Simulation summary

## strontium–cesium neutral-atom pair in isolation, pair energy minus the sum of the isolated-atom energies, lowest state found
scalar-relativistic MP2 results
remark: not checked against measurements
E$_{int}$ at R = 0.4 Å: 5597.6 eV
E$_{int}$ at R = 0.45 Å: 4003.2 eV
E$_{int}$ at R = 0.5 Å: 2975.9 eV
E$_{int}$ at R = 0.7 Å: 1031.9 eV
E$_{int}$ at R = 0.8 Å: 631.1 eV
E$_{int}$ at R = 0.9 Å: 409.2 eV

## N on O's site in amorphous In-Zn oxide (In:Zn = 1:2), at an O site originally bonded to Zn at 1.95 Å, Zn at 2.03 Å, In at 2.12 Å, In at 2.51 Å
HSE06 (relaxed in HSE06) results
remark: a learned potential made the glass; not checked against measurements, and a related check on crystals missed; one site in one model
reaction energy for filling the oxygen vacancy with ½N$_{2}$ (charge state 0 → -1, Fermi level at the CBM, negative if favorable): 1.21 eV
reaction energy for filling the oxygen vacancy with ½N$_{2}$ (charge state +2 → -1, Fermi level at the CBM, negative if favorable): 1.50 eV

## amorphous multicomponent oxide with In, Ga and Zn cations in a mole ratio of 1:3:2, In atom (with a share of the trapped electrons; neighbours O at 2.10, 2.10, 2.16, 2.43 and 2.59 Å; nearest metal Ga at 2.60 Å; 2.71 Å from the defect) at interstitial H (charge -1; as a hydroxyl; nearest metals Zn at 2.4 Å, In at 2.7 Å, Ga at 2.7 Å, Zn at 2.7 Å and In at 2.8 Å)
r2SCAN results
remark: not checked against measurements; a learned potential made the glass; metals trap two of the electrons, and in HSE06 such forms are almost never as stable as charge +1; includes a lasting rearrangement of the glass; without the cell's charged background, about 0.2 eV higher per unit of positive charge; with the core hole its sign may differ
In 1s XPS binding energy shift (initial-state approximation) referenced to the mean of all In sites in the defect-free film: -0.37 eV
initial-state indium 1s core-electron binding energy minus that of the same atom without the defect: -0.77 eV

## amorphous multicomponent oxide with In, Ga and Zn cations in a mole ratio of 4:2:3, In atom (bonded to 4 O; to 5 O without the defect; 2.28 Å from the defect) at an O vacancy holding one H (charge -1; as H on metal; the missing O was bonded to 2 In and 2 Ga; nearest metals In at 1.5 Å, Zn at 1.7 Å, In at 2.3 Å, Ga at 2.8 Å and Ga at 3.7 Å)
r2SCAN results
remark: such values missed their lab check, which had only other elements; a learned potential made the glass; metals trap two of the electrons, and in HSE06 such forms are almost never as stable as charge +1
¹¹⁵In C_Q: -210 MHz
asymmetry parameter η of the electric field gradient tensor: 0.52

## a-SiO$_{2}$ surface with OH coverage of 4.1 nm⁻², etch step (*O)2SiF2 + HBr(g) → (*O)SiBrF2 + *OH (HBr breaking the Si-O back bond; once the site has reacted with 1 HF), cleavage of the 1.61 Å bond of the Si initially coordinated by F at 1.57 and 1.58 Å and O at 1.60 and 1.61 Å, cell area 1.45 nm²
transition-state theory on HSE06-D3(BJ)//r²SCAN+rVV10 with a CCSD(T) cluster correction results
remark: r2SCAN+rVV10 missed its lab check on barriers; one patch of a glass that a learned potential made; one site of one small amorphous model; the surface is metastable, as it has a lower form
log10(r/s⁻¹) for barrier crossing per vacant site from the gas at 1 Torr and 25 °C: -17.8
log10(r/s⁻¹) for barrier crossing per vacant site from the gas at 1 Torr and 250 °C: -9.3
log10(r/s⁻¹) for barrier crossing per vacant site from the gas at 1 Torr and 600 °C: -4.7
log10 of the rate constant in s⁻¹ for reaction from the adsorbed state at 25 °C: -14.9
log10 of the rate constant in s⁻¹ for reaction from the adsorbed state at 250 °C: -3.4
log10 of the rate constant in s⁻¹ for reaction from the adsorbed state at 600 °C: 2.6

## CH$_{2}$CH(O)CHC* dissociation to CHCH(O)CHC* + H* at the (111) surface of iridium
r²SCAN+rVV10//rev-vdW-DF2 results
remark: not checked against measurements
reaction energy with each species adsorbed separately: 0.33 eV

## a-SiO$_{2}$ with OH:Si = 1:6 (Si$_{36}$O$_{75}$H$_{6}$ cell), reaction Si-OH + H2O → Si-OH + H2O of one molecule with one Si-OH bond, at one 1.61 Å bond picked for a low transition state, with the attacked Si bonded to 4 O, and the leaving O to 1 H and 1 Si at an angle of 120° to the bond, at the transition state
r²SCAN+rVV10 results
remark: the glass is a bond-switching model
imaginary frequency ν‡ with the rest of the glass network frozen: 981 cm⁻¹
leaving-group distance d(Si–O_lg) at the attacked Si: 1.91 Å
distance of the molecule's oxygen atom from the attacked silicon atom: 1.75 Å
O(molecule)–H(transferred) distance: 1.14 Å
distance of the transferred hydrogen atom from the leaving oxygen atom: 1.31 Å

## the reaction CHOH* → CH* + OH* on Rh(111)
r²SCAN+rVV10//rev-vdW-DF2 results
remark: the same calculation in rev-vdW-DF2 missed its lab check; the slab's lower magnetic state isn't used
barrier height from the adsorbed reactant to the transition state: 0.52 eV